DFT results

formula, space group, functional, net moment [μB per atom]
BaCuFTe, P4/nmm, r2SCAN+rVV10, 0.00